{"compound": "CoPO4", "space_group": "No. 62", "system": "arsenic-on-phosphorus substitution, 25% As", "method": "PBEsol+SOC", "remark": "not the ground state; doubtful", "calculated widest gap near the Fermi level [eV]": 0.363}
{"compound": "TiVO4", "space_group": "No. 26", "system": "(110) face, 10.4 Å film", "method": "HSE", "largest spin moment on one atom [μB]": 0.816}
{"compound": "ScPdAg", "space_group": "Cmcm", "method": "DFT-LDA", "density of states within about 0.2 eV of the Fermi level [states/eV per atom]": 0.495}
{"compound": "Hg2Zn2S3Se", "space_group": "Pm", "system": "neutral Zn vacancy (next to 3 S and 1 Se), 32-atom cell", "method": "WC", "remark": "doubtful", "net spin moment of the cell [μB]": 0.125, "largest spin moment on one atom [μB]": 0.026}
{"compound": "Ga6Al3As5TeSb3", "space_group": "No. 143", "system": "far pair", "method": "GGA-PBEsol", "interaction energy of the pair (negative for attraction) [eV]": -0.041}
{"compound": "Sn6AsTe3S2", "space_group": "No. 12", "method": "TM", "density of states within about 0.4 eV of the Fermi level [states/eV per atom]": 0.319}
{"compound": "LaAu6", "space_group": "C2/c", "system": "neutral Au vacancy (site 1 of 3), 28-atom cell", "method": "GGA-PBEsol", "density of states within about 0.4 eV of the Fermi level [states/eV per atom]": 0.380}
{"compound": "TiNbWAl9", "space_group": "No. 8", "method": "rSCAN", "density of states within about 0.4 eV of the Fermi level [states/eV per atom]": 0.213}
{"compound": "VSnS4", "space_group": "No. 31", "system": "2D sheet, 1 layer", "method": "r2SCAN+rVV10", "formation energy [eV per atom]": -0.70}
{"compound": "BaSr2Ag6", "space_group": "No. 191", "system": "neutral interstitial silver, 27-atom cell, from the pure elements", "method": "GGA-PBEsol", "formation energy [eV]": 0.48}
{"compound": "Ag3Cu", "space_group": "No. 123", "method": "r²SCAN", "volume [Å³ per atom]": 15.8}
{"compound": "Mn2Fe2Co3", "space_group": "No. 44", "method": "MACE-MPA-0 (machine-learned potential)", "lowest optical phonon at the zone centre (negative if imaginary) [cm⁻¹]": 67.45}
{"compound": "Y6TaNbO14", "space_group": "C2/m", "system": "neutral Y vacancy (site 3 of 3), 44-atom cell", "method": "DD-PBE0", "remark": "doubtful", "calculated widest gap near the Fermi level [eV]": 2.705}
{"compound": "KCeSe4", "space_group": "P4/nbm", "method": "GGA-PBEsol", "remark": "doubtful", "density of states within about 0.4 eV of the Fermi level [states/eV per atom]": 1.335}
{"compound": "Pd3Se4", "space_group": "No. 141", "method": "GGA-PBEsol", "density of states within about 0.4 eV of the Fermi level [states/eV per atom]": 0.510}
{"compound": "Ba2Al3", "space_group": "No. 2", "system": "tin-on-aluminum substitution (site 1 of 2), 1 in 18", "method": "r²SCAN", "lattice constant a [Å]": 6.927, "lattice constant b [Å]": 6.929, "lattice constant c [Å]": 7.853, "mean distance from the doped site to its 4 nearest neighbours [Å]": 2.925, "change in volume per atom [%]": 0.843}